Within r2SCAN+U, NaLaCoWO6 in P21 is found to have a mass per unit volume of 6.86 g/cc and an energy relative to competing phases of -10 meV per atom.

LiRhTe4 in P21/c was studied in r²SCAN, where its mass per unit volume equals 6.90 g/cc, its energy relative to competing phases equals 17 meV per atom, its atomisation energy per atom equals 3.21 eV atom⁻¹ and its DOS at the Fermi level equals 0.12 per eV per atom.

Within DD-RSH-CAM with spin-orbit coupling, SrMgC4 in P42/nnm is found to have a computed band-gap energy of 6.17 eV.

TaTe5 in Cmcm was studied in PBE, where its total magnetic moment per atom equals 0.00 Bohr magnetons per atom.

ZrNCl in P213 was studied in DD-r2SCANH with spin-orbit coupling, where its excess of the smallest direct bandgap over the fundamental bandgap at the DD-r2SCANH level equals 0.40 eV.

Cs5TlTe2S in Amm2 was studied in HSE06, where its computed smallest direct band-gap energy E_g,dir equals 2.28 eV.

Within r²SCAN, Ba2AuAs in Pmn21 is found to have a mass per unit volume of 6.79 g/cc, an energy relative to competing phases of 55 meV per atom and an atomisation energy per atom of 3.70 eV atom⁻¹.

ThHfO4 in C2/c was studied in r²SCAN, where its V/N equals 13.6 Å³/atom.

Y2MgSiO6 in P21/c was studied in r²SCAN, where its ΔH_f equals -3.46 eV atom⁻¹.

Within HSE06, Rb2BaMgBr6 in Fm-3m is found to have a computed band-gap energy of 5.04 eV.

Within r²SCAN, NaLaO2 in I41/amd is found to have a ΔH_f of -2.89 eV atom⁻¹.

Within r²SCAN, Mn2TlP2 in I4/mmm is found to have a largest local moment of 3.45 μB, a saturation magnetic polarisation J_s of 0.00 T, a magnitude of the spin polarization at the Fermi level of 0.0 % and an E(lowest non-FM order) − E(FM) of -223 meV per magnetic atom.

TlAgTe2 in I-42d was studied in r2SCAN+rVV10, where its shear modulus G equals 12 GPa and its elastic modulus (E) equals 32 GPa.

YFe4Rh2 in P42/mnm was studied in r²SCAN, where its mass per unit volume equals 7.89 g/cc, its atomisation energy per atom equals 5.02 eV atom⁻¹ and its DOS at the Fermi level equals 0.515 per eV per atom.

Within r2SCAN+rVV10, Mn7Cu2Bi6Sb2 in P-3m1 is found to have a mass per unit volume of 8.79 g/cc, an atomisation energy per atom of 3.18 eV atom⁻¹ and a DOS at the Fermi level of 0.301 per eV per atom.

Within r²SCAN, Ho5In3 in Pbam (spin polarisation off) (remark: 4f levels left out) is found to have a computed band-gap energy of 0.00 eV.